DFT results

transition-state theory on rev-vdW-DF2//r2SCAN+rVV10 gives TiBr4 adsorbed on a full inhibitor layer of butanethiol (bound by BuSH → C4H9S* + ½ H2; 5.6 per nm²) on bare TiN(100) (1.78 nm² cell, gas at 10 Pa) (remark: not checked against measurements; the reference layer relaxed to a lower form; with estimated vibrations) a log10 of the equilibrium site occupancy (fraction of sites) by the intact molecule at 400 °C, neglecting reactions of -11.2. transition-state theory on optB88-vdW//r2SCAN+rVV10 predicts that HfCl4 adsorbed on a full inhibitor layer of aniline (bound by aniline + NH2* → C6H6N* + NH3; 3.8 per nm²), less one molecule per cell, on aminated (001) facet of monoclinic HfO₂ with bridge sites occupied by NH₂ at 3.8 groups/nm² and OH at 3.8 groups/nm² (surface cell area 1.06 nm², p = 10 Pa) (remark: not checked against measurements; the slab has a lower form; with estimated vibrations) has a log10 of the equilibrium site occupancy (fraction of sites) by the intact molecule at 250 °C, neglecting reactions of 0.0. transition-state theory on rev-vdW-DF2//r2SCAN+rVV10 predicts that bis(ethylcyclopentadienyl)ruthenium adsorbed on a full inhibitor layer of (dimethylamino)dimethyl(octyl)silane (bound by SiMe2(nOct)(NMe2) + H* → SiC10H23* + C2H7N; 2.8 per nm²) on amorphous SiO₂ with 4.1 OH/nm² (surface cell area 1.45 nm², p = 10 Pa) (remark: not checked against measurements; one patch of a glass that a learned potential made; the slab has a lower form; with estimated vibrations) has a log10 of the equilibrium site occupancy (fraction of sites) by the intact molecule at 250 °C, neglecting reactions of -5.1. transition-state theory on optB88-vdW//r2SCAN+rVV10 gives bis(ethylcyclopentadienyl)ruthenium adsorbed on a full inhibitor layer of butanethiol (bound by BuSH → C4H9S* + ½ H2; 5.7 per nm²), less one molecule per cell, on Ru(0001) with O adatoms occupying 25% of the hcp hollow sites in a (2×2) array (surface cell area 1.76 nm², p = 10 Pa) (remark: not checked against measurements; the reference layer relaxed to a lower form; with estimated vibrations) a log10 of the equilibrium site occupancy (fraction of sites) by the intact molecule at 250 °C, neglecting reactions of -7.3.